## diamond cubic Si (Fd-3m), interstitial Ru, charge 0, spin 1, about Td symmetry, nucleus: Ru with 10 Si at 2.43 to 2.74 Å, part of the defect and with the most spin
hybrid DFT (HSE06) results
remark: transition-metal guests' couplings missed their lab check; the orbital term is left out, and may be large
isotropic HFCC of ¹⁰¹Ru: 53.7 MHz
¹⁰¹Ru uniaxial hyperfine parameter (A∥ − A_iso)/2: 0.00 MHz

## bixbyite In2O3 (Ia-3), Ru on In's site, charge +2, spin 3/2, on the In site with 6 O at a mean 2.18 Å, about S6 symmetry, nucleus: Ru with 6 O at 1.96 to 1.97 Å, part of the defect and with the most spin
DD-PBE0 on HSE06 geometries results
remark: transition-metal guests' couplings missed their lab check; the orbital term is left out, and may be large
isotropic HFCC of ¹⁰¹Ru: 66.8 MHz
¹⁰¹Ru uniaxial hyperfine parameter (A∥ − A_iso)/2: -1.39 MHz

## zinc oxide (ZnO), point defect Ru_{Zn}, charge +1, spin 5/2, about C3v symmetry, nucleus: Ru with 4 O at 2.04 to 2.05 Å, part of the defect and with the most spin
hybrid DFT (HSE06) results
remark: transition-metal guests' couplings missed their lab check; the orbital term is left out, and may be large
isotropic HFCC of ¹⁰¹Ru: 84.4 MHz
¹⁰¹Ru uniaxial hyperfine parameter (A∥ − A_iso)/2: -0.03 MHz

## m-HfO2, point defect Ru_{Hf}, charge +1, spin 3/2, about C1 symmetry, nucleus: Ru with 6 O at 1.87 to 2.06 Å, part of the defect and with the most spin
r2SCAN on HSE06 geometries results
remark: transition-metal guests' couplings missed their lab check; the orbital term is left out, and may be large
isotropic HFCC of ¹⁰¹Ru: 64.4 MHz
¹⁰¹Ru uniaxial hyperfine parameter (A∥ − A_iso)/2: -1.98 MHz